Computed values

formula	theory	remark	sum of migration energy along [$\bar{1}$11] and any defect formation energy [eV]	sum of migration energy along [1$\bar{4}$5] and any defect formation energy [eV]	minimum activation energy over directions, referenced to bulk diffusion [eV]	segregation-corrected activation energy difference, Q$_{gb}$ + E$_{seg}$ − Q$_{bulk}$ (easiest direction) [eV]
F diffusion along the Σ7 (321)[-111] symmetric tilt grain boundary in bcc W	r2SCAN meta-GGA	this method missed its lab check	0.41	3.25	-0.54	-3.81